Calculated properties

monoclinic HfO2 (#14), In_Hf–Li_i complex, charge +1, spin 1/2, about C1 symmetry, nucleus: Hf with 7 O at 2.05 to 2.24 Å, 3.56 Å from the atom with the most spin by DD-PBE0 on HSE06 geometries (remark: the isotropic part lacks core polarization) => ¹⁷⁷Hf Fermi contact hyperfine interaction -11.6 MHz, axial part (A∥ − A_iso)/2 of the ¹⁷⁷Hf hyperfine tensor -0.45 MHz
HfZrO4 (#7), N_O–Y_Zr complex, polar orthorhombic phase, Hf and Zr in alternate (001) planes, charge +1, spin 1/2, on the O site with 2 Hf and 1 Zr at a mean 2.11 Å, about C1 symmetry, nucleus: Hf with 6 O at 2.01 to 2.20 Å and 1 N at 2.16 Å, 2.16 Å from the atom with the most spin by r²SCAN on HSE06 geometries (remark: the isotropic part lacks core polarization) => ¹⁷⁷Hf Fermi contact hyperfine interaction -12.8 MHz, axial part (A∥ − A_iso)/2 of the ¹⁷⁷Hf hyperfine tensor 0.50 MHz